DFT results

r2SCAN+SOC gives ZrNbRu [I4mm] a cell volume per atom of 18 Å³ per atom.
WC gives NbWRu6Si4 [I4/mmm] a near-Fermi-level density of states (DOS, window half-width ≈ 0.4 eV) of 0.503 states/eV per atom.
DFT-HSE06 gives TaNb3TiN5 [P3m1] a near-Fermi-level density of states (DOS, window half-width ≈ 0.2 eV) of 0.190 states/eV per atom.
DFT-HSE06 gives Mg3Te2S [Cc] (+0.75% biaxial strain in the (001) plane) a calculated smallest valence-to-conduction band gap at the same k-point of 3.080 eV.